gaseous C2F5, name: pentafluoroethyl radical | r2SCAN-D4//ωB97X-D3(BJ) (remark: this method's mean absolute error is over its lab check's limit) | EA (adiabatic) 1.63 eV
gaseous Nb(SH), name: (sulfanyl)niobium | PBE0-D3(BJ)//ωB97X-D3(BJ) (remark: not checked against measurements; a ground state's spin is unsure) | EA (adiabatic) 0.73 eV | anion vertical detachment energy 0.76 eV
gaseous SiClBr3, name: tribromochlorosilane | CCSD(T)//ωB97X-D3(BJ) (remark: not checked against measurements) | EA (adiabatic) 1.07 eV | anion vertical detachment energy 2.78 eV
gaseous GaH2(NEtMe), name: (ethylmethylamido)dihydridogallium | r2SCAN-D4//ωB97X-D3(BJ) (remark: not checked against measurements; the ion is at best metastable) | EA (adiabatic) 0.14 eV | anion vertical detachment energy 0.83 eV
gaseous ZrCpH, name: (cyclopentadienyl)hydridozirconium | CCSD(T)//ωB97X-D3(BJ) (remark: not checked against measurements; a ground state's spin is unsure) | EA (adiabatic) 0.55 eV | anion vertical detachment energy 0.54 eV
gaseous Hacac, name: acetylacetone (enol) | B2GP-PLYP-D3(BJ)//ωB97X-D3(BJ) (remark: more diffuse functions might bind the anion more; the ion is at best metastable; a dipole-bound anion wouldn't show in this basis) | EA (adiabatic) -0.22 eV
gaseous SiCpF, name: (cyclopentadienyl)fluorosilicon | B2GP-PLYP-D3(BJ)//ωB97X-D3(BJ) (remark: not checked against measurements; the ion is at best metastable) | adiabatic electron affinity (anion optimises to a rearranged structure) 0.10 eV | vertical detachment energy (VDE) of the structurally rearranged anion 0.86 eV
gaseous Ni(MeCp), name: (methylcyclopentadienyl)nickel | CCSD(T)//ωB97X-D3(BJ) (remark: not checked against measurements; a ground state's spin is unsure) | EA (adiabatic) 0.74 eV | anion vertical detachment energy 0.93 eV
gaseous B(CH2tBu)Cl2, name: dichloro(neopentyl)borane | r2SCAN-D4//ωB97X-D3(BJ) (remark: not checked against measurements) | EA (adiabatic) 0.35 eV | anion vertical detachment energy 1.35 eV
gaseous Ir(iPr-amd), name: (N,N'-diisopropylacetamidinato)iridium | B2GP-PLYP-D3(BJ)//ωB97X-D3(BJ) (remark: not checked against measurements; a ground state's spin is unsure; spin-contaminated) | adiabatic electron affinity (anion optimises to a rearranged structure) 0.54 eV | vertical detachment energy (VDE) of the structurally rearranged anion 1.32 eV
gaseous IrI, name: iridium monoiodide | PBE0-D3(BJ)//ωB97X-D3(BJ) (remark: not checked against measurements; a ground state's spin is unsure) | EA (adiabatic) 1.93 eV
gaseous Ta(NH2)4, name: tetraamidotantalum | CCSD(T)//ωB97X-D3(BJ) (remark: not checked against measurements; the ion is at best metastable) | EA (adiabatic) 0.01 eV | anion vertical detachment energy 0.68 eV
gaseous Co(C2Me2)(CO)(NO), name: (2-butyne)(carbonyl)(nitrosyl)cobalt | B2GP-PLYP-D3(BJ)//ωB97X-D3(BJ) (remark: not checked against measurements; the double hybrid and the other functionals disagree) | EA (adiabatic) -0.04 eV
gaseous AlMe2(O2CH), name: (formato)dimethylaluminium | ωB97M-V//ωB97X-D3(BJ) (remark: not checked against measurements; the ion is at best metastable) | EA (adiabatic) -0.19 eV | anion vertical detachment energy 1.35 eV
gaseous GeH2(OH)2, name: dihydroxygermane | B2GP-PLYP-D3(BJ)//ωB97X-D3(BJ) (remark: not checked against measurements; the ion is at best metastable) | EA (adiabatic) -0.65 eV | anion vertical detachment energy 0.99 eV
gaseous TiCl2(NHMe), name: dichloro(methylamido)titanium | ωB97M-V//ωB97X-D3(BJ) (remark: not checked against measurements) | EA (adiabatic) 1.24 eV
gaseous Mo(NtBu)Me2, name: (tert-butylimido)dimethylmolybdenum | B2GP-PLYP-D3(BJ)//ωB97X-D3(BJ) (remark: not checked against measurements; a ground state's spin is unsure) | EA (adiabatic) 0.83 eV
gaseous GeMe(OMe)3, name: trimethoxy(methyl)germane | r2SCAN-D4//ωB97X-D3(BJ) (remark: not checked against measurements; the ion is at best metastable) | EA (adiabatic) -0.19 eV | anion vertical detachment energy 1.69 eV
gaseous Si(iPr)F, name: fluoro(isopropyl)silicon | ωB97M-V//ωB97X-D3(BJ) (remark: not checked against measurements) | EA (adiabatic) 0.42 eV
gaseous WCl4(AsH3), name: (arsine)tetrachlorotungsten | ωB97M-V//ωB97X-D3(BJ) (remark: not checked against measurements) | EA (adiabatic) 2.27 eV
gaseous Si(CF3)Cl3, name: trichloro(trifluoromethyl)silane | B2GP-PLYP-D3(BJ)//ωB97X-D3(BJ) | EA (adiabatic) 0.84 eV
gaseous WF4(NCO), name: tetrafluoro(isocyanato)tungsten | ωB97M-V//ωB97X-D3(BJ) (remark: not checked against measurements) | EA (adiabatic) 2.66 eV
gaseous Ni(CO)4, name: tetracarbonylnickel | B2GP-PLYP-D3(BJ)//ωB97X-D3(BJ) (remark: not checked against measurements; spin-contaminated; the ion is at best metastable) | EA (adiabatic) -0.46 eV | anion vertical detachment energy 0.60 eV
gaseous Al(EtCp)Me2, name: (ethylcyclopentadienyl)dimethylaluminium | B2GP-PLYP-D3(BJ)//ωB97X-D3(BJ) (remark: not checked against measurements; the ion is at best metastable) | adiabatic electron affinity (anion optimises to a rearranged structure) 0.00 eV | vertical detachment energy (VDE) of the structurally rearranged anion 1.06 eV
gaseous SiCl(OH)3, name: chlorotrihydroxysilane | ωB97M-V//ωB97X-D3(BJ) (remark: not checked against measurements; the ion is at best metastable) | adiabatic electron affinity EA_ad (anion fragments into a weakly bound complex) -0.33 eV | VDE of the anionic complex of weakly interacting fragments 3.94 eV
gaseous TiCpMe, name: (cyclopentadienyl)(methyl)titanium | PBE0-D3(BJ)//ωB97X-D3(BJ) (remark: not checked against measurements; a ground state's spin is unsure; more diffuse functions might bind the anion more) | EA (adiabatic) 0.33 eV | anion vertical detachment energy 0.33 eV
gaseous Ni(NH2)2, name: diamidonickel | ωB97M-V//ωB97X-D3(BJ) (remark: not checked against measurements; a structure keeps a stray imaginary mode) | EA (adiabatic) 1.23 eV | anion vertical detachment energy 1.20 eV
gaseous ZnMe(NHtBu), name: (tert-butylamido)(methyl)zinc | PBE0-D3(BJ)//ωB97X-D3(BJ) (remark: not checked against measurements; the ion is at best metastable) | EA (adiabatic) -0.29 eV | anion vertical detachment energy 0.37 eV
gaseous SnF3(thf), name: trifluoro(tetrahydrofuran)tin | ωB97M-V//ωB97X-D3(BJ) (remark: not checked against measurements) | adiabatic electron affinity EA_ad (anion fragments into a weakly bound complex) 3.77 eV
gaseous ZrCl3(OMe2), name: trichloro(dimethyl ether)zirconium | ωB97M-V//ωB97X-D3(BJ) (remark: not checked against measurements; a ground state's spin is unsure; spin-contaminated) | EA (adiabatic) 0.79 eV
gaseous BuPO3H2, name: butylphosphonic acid | r2SCAN-D4//ωB97X-D3(BJ) (remark: not checked against measurements; more diffuse functions might bind the anion more; the ion is at best metastable) | EA (adiabatic) -0.13 eV | anion vertical detachment energy 0.25 eV
gaseous SiH2Br2, name: dibromosilane | B2GP-PLYP-D3(BJ)//ωB97X-D3(BJ) (remark: not checked against measurements) | EA (adiabatic) 0.65 eV | anion vertical detachment energy 2.57 eV